Calculated properties

* MoTlOCl4 (space group C2): optPBE-vdW heat of formation -1.4 eV per atom
* ruthenium cobalt nickel silicide (RuCoNi2Si8) (space group P4/mmm): r²SCAN heat of formation -0.4 eV per atom
* Zr2Nb2CN3 (space group Cmmm): SCAN (remark: doubtful: it includes the strain energy of another functional's geometry) heat of formation -1.4 eV per atom
* Ti8CN (space group Fm-3m): SevenNet-l3i5 (machine-learned potential) heat of formation -0.5 eV per atom